crystal & symmetry & functional & result \\
\hline
Ag$_{3}$Fe$_{3}$Sc$_{2}$O$_{3}$F$_{12}$ & R32, No. 155 & r²SCAN & cell volume per atom 14 Å^3/atom \\
Ta$_{2}$MoC$_{2}$ & P4mm, No. 99 & r²SCAN & formation enthalpy -0.5 eV/atom \\
LiNi(SO4)F & P-1 & r2SCAN+U & crystallographic density D$_{x}$ 3.47 g cm⁻³; energy relative to competing phases 1 meV per atom \\
SrZnGa$_{2}$S$_{5}$ & P2$_{1}$, No. 4 & r²SCAN & crystallographic density D$_{x}$ 3.55 g cm⁻³; energy relative to competing phases 63 meV per atom; crystal binding energy relative to isolated atoms 3.86 eV/atom \\